DFT-r2SCAN run on SnPbTi2O6 (I4mm, no. 107) finished: ⟨ε_∞⟩ = 5.951, directionally averaged long-wavelength refractive index = 2.439